Compound, Symmetry, Method, Result
tetragonal Ca4Se3Te, #139, PET-MAD-S 1.6 (machine-learned potential), polycrystalline shear modulus in the Voigt-Reuss-Hill approximation 32.60 GPa; E_Hill 79.60 GPa; C11 104.3 GPa; C12 18.63 GPa; C13 18.73 GPa; C33 107.1 GPa
WNiSi2, Cm, MACE-MPA-0 (machine-learned potential), polycrystalline shear modulus in the Voigt-Reuss-Hill approximation 56.01 GPa; E_Hill 152.8 GPa; Poisson's ratio (Voigt–Reuss–Hill average) 0.364; longitudinal sound speed in the polycrystalline material 5.220 km/s; polycrystalline transverse sound velocity 2.410 km/s; elastic Debye temperature θD 345.0 K